amorphous SiO2 with 4.1 OH per nm², reaction O-H* + HfCp(NMe2)3 → O-Hf(C5H5)(NMe2)2* + HNMe2 (HfCp(NMe2)3 = (cyclopentadienyl)tris(dimethylamido)hafnium) at a full inhibitor layer of trimethoxy(propyl)silane (bound by Si(nPr)(OMe)3 + H* → SiC5H13O2* + CH4O; 2.8 per nm²), 1.45 nm² cell by optB88-vdW//r²SCAN+rVV10 (remark: not checked against measurements; a spectator ligand has slipped on or left its metal; one patch of a glass that a learned potential made; the slab has a lower form) -> ΔE, separated reactants → adsorbed products 2.06 eV
SiBrCl₃/TiSi₂(021) adsorption system (C49 phase, Si outermost layer, axes ordered a < c < b) by optB88-vdW//rev-vdW-DF2 (remark: the same calculation in rev-vdW-DF2 missed its lab check) -> surface binding energy of the adsorbate, E_b (negative if bound) -0.49 eV, formation energy referenced to gas-phase HCl, SiH₄, HBr and H₂ -3.70 eV
fourth transition state in the aqueous cleavage of the Si-N bond of Si(OH)3-NH2 (a cluster model of silicon nitride) by F⁻, 2 further explicit waters, etchant at 1 mol/L, associative path; at this point: Si-N breaks by B3LYP-D4/C-PCM -> Si–N_LG distance (LG: leaving group) 2.383 Å, magnitude of the imaginary wavenumber 187 cm⁻¹
paired Mg_Al and O_N substituents at the 180° DW on (213̄0) in wz-AlN, stepped IDB* (a kink each 2½ cells), propagating through movement of those kinks, net defect charge 0, defect coordinates (0.333, 0.667, 0) and (-0.333, 0.333, 0) referred to the cell of the nonpolar parent phase, one defect in each 82 Å² of wall by LDA on r²SCAN+rVV10 geometries (remark: not checked against measurements) -> E_bind (defect–wall, positive when attractive) 0.173 eV, abs(ΔE) between the two domains 0.000 eV
Pca2₁ ZrO₂ with 6.25% La on cation sites, compensated by vacancies on 1.56% of O sites, (001) film, -1% epitaxial strain, one Zr₃₀La₂O₆₃ SQS supercell by LDA (remark: not checked against measurements) -> unit-cell edge length a 5.187 Å, b-axis lattice parameter 4.991 Å, cell parameter c 5.114 Å
clean Si(001)-2×1 with a single Sn atom at the nearest non-bonded equivalent surface site, reaction SiH3CH3(g) → SiH2CH3* + H* (dissociative adsorption) at the two atoms of one dimer (bare Si and bare Si), A = 2.36 nm² per surface cell by RPBE//r²SCAN+rVV10 (remark: not checked against measurements) -> adsorption energy before reaction, E(adsorbed) − E(separated) -0.05 eV, reaction energy from separated reactants to product -1.60 eV
gaseous Se(OMe)2, name: dimethoxoselenium by CCSD(T)//ωB97X-D3(BJ) (remark: not checked against measurements) -> first vertical ionization energy 8.70 eV, adiabatic IE 8.27 eV, adiabatic electron affinity 0.71 eV, first VDE of the corresponding monoanion 2.63 eV
ZnO in P63mc, perfect basal screw dislocation, Burgers vector 1/3⟨11-20⟩, line along ⟨11-20⟩, core structure: shuffle set, in the middle of a six-membered ring, dipole array with cores 16 Å apart by r2SCAN (remark: the same calculation in HSE06 missed its lab check) -> topmost filled level measured from the top of the bulk valence band, at a bulk gap of 1.26 eV 0.01 eV, lowest empty electronic level referenced to the bulk E_v (E_g,bulk = 1.26 eV) 1.19 eV